{"formula": "triclinic Na3LuY2(P2S6)3", "sg": "P1", "xc": "G₀W₀@r2SCAN", "theoretical G₀W₀ quasiparticle band gap [eV]": 4.25}
{"formula": "orthorhombic TlSmMo2O8", "sg": "Pbcn", "xc": "G₀W₀@r2SCAN", "remark": "4f levels left out", "theoretical G₀W₀ quasiparticle band gap [eV]": 5.26}
{"formula": "monoclinic Rb3NaMg6Sn2O12", "sg": "C2/m", "xc": "G₀W₀@r2SCAN", "theoretical G₀W₀ quasiparticle band gap [eV]": 5.93}
{"formula": "orthorhombic Bi2SF4", "sg": "Cmcm", "xc": "G₀W₀@r2SCAN", "theoretical G₀W₀ quasiparticle band gap [eV]": 3.16}
{"formula": "TlGeAsO6", "sg": "P-31c", "xc": "G₀W₀@r2SCAN", "theoretical G₀W₀ quasiparticle band gap [eV]": 2.75}
{"formula": "monoclinic Be(HCO3)2", "sg": "C2/c", "xc": "G₀W₀@r2SCAN", "theoretical G₀W₀ quasiparticle band gap [eV]": 10.59}
{"formula": "SrGe(BO3)2", "sg": "R-3", "xc": "G₀W₀@r2SCAN", "theoretical G₀W₀ quasiparticle band gap [eV]": 7.82}
{"formula": "Ra2Ba2O(O2)3", "sg": "C2/m", "xc": "G₀W₀@r2SCAN", "theoretical G₀W₀ quasiparticle band gap [eV]": 4.80}
{"formula": "monoclinic NaGeSiN3", "sg": "P21", "xc": "G₀W₀@r2SCAN", "theoretical G₀W₀ quasiparticle band gap [eV]": 5.55}
{"formula": "monoclinic HgF2·H2O", "sg": "P21/c", "xc": "G₀W₀@r2SCAN", "theoretical G₀W₀ quasiparticle band gap [eV]": 3.98}
{"formula": "rhombohedral LaAlO3", "sg": "R-3c", "xc": "G₀W₀@r2SCAN", "theoretical G₀W₀ quasiparticle band gap [eV]": 6.01, "lab value": "band gap 5.6 eV (perovskite)"}
{"formula": "tetragonal Cs3Li2SiSe2", "sg": "P-42m", "xc": "G₀W₀@r2SCAN", "theoretical G₀W₀ quasiparticle band gap [eV]": 2.63}